First-principles data

We ran rev-vdW-DF2 on solid Zn4(C5H9O)4(Et)4 (C5H9O has SMILES [O-]CC1CCC1) (molecular crystal, sp. gr. I41/a, Z(primitive) = 2) and found that its d_avg(Zn–C) is 1.964 Å, its d_avg(Zn–O) is 2.095 Å, its shortest intermolecular d(H···H) is 2.21 Å, its closest approach of carbon and hydrogen atoms in different molecules is 2.91 Å, its shortest intermolecular d(C···C) is 3.75 Å and its closest approach of zinc and carbon atoms in different molecules is 4.29 Å.